Within DFT (PBEsol), copper germanium telluride in No. 44 is found to have a Debye temperature ΘD from the average sound velocity of 218.7 K.
Within DFT (LDA), Al2Ga2P2BiSb in No. 25 is found to have a Debye temperature ΘD from the average sound velocity of 314.5 K.